DFT results

Crystal & Symmetry & Method & Calculated least direct gap [eV] \\
\hline
tetragonal BaCuSi2O6 & P4/mmm, No. 123 & r2SCAN & 1.99 \\
monoclinic Cs2LuInBr6 & P2_1/c, No. 14 & HSE06 & 3.88 \\
Ba2Fe4Cr2O11 & C2 & r2SCAN+U & 2.60 \\
orthorhombic Cs2AgSb & Cmcm, No. 63 & HSE06 & 1.75 \\